Calculated properties

| compound | space group | functional | result |
|---|---|---|---|
| Ba₃MgPt₂O₉ | P3̄m1, No. 164 | r²SCAN | bulk modulus B 143 GPa |
| RhZn₂ | Pnma, No. 62 | r²SCAN | ΔH_f -0.42 eV atom⁻¹ |
| SrNp(PO₄)₂ | Cmce, No. 64 | r²SCAN+U | mean Sr Bader volume 16.2 Å3; mean Np Bader volume 15.7 Å3; mean P Bader volume 2.8 Å3; mean O Bader volume 14.9 Å3 |
| PrYb3S6 | P21/m | r²SCAN+rVV10 | electronic density of states at the Fermi level N(E_F) 0.51 per eV per atom |
| Ce2SeCl2 | R-3m | r²SCAN+rVV10 | electronic density of states at the Fermi level N(E_F) 0.67 per eV per atom |
| Hf₂Pd₉Sn | P4/mmm, No. 123 | r²SCAN | perceptual lightness L* 81; redness (a*) -2; CIELAB yellow-blue coordinate b* -4; metric chroma C*_ab 4 |
| Y₂IrZn₁₆ | R3m, No. 160 | r²SCAN | mean Y Bader volume 16.3 Å3; mean Ir Bader volume 21.2 Å3; mean Zn Bader volume 15.0 Å3 |
| AgSeCl₅ | C2/c, No. 15 | r²SCAN+rVV10 | 4d orbital population per Ag atom (occupied states) 9.8; occupied Ag 4d band centre relative to the VBM -2.25 eV; 4p orbital population per Se atom (occupied states) 3.0; 3p orbital population per Cl atom (occupied states) 5.3; occupied Cl 3p band centre relative to the VBM -2.88 eV |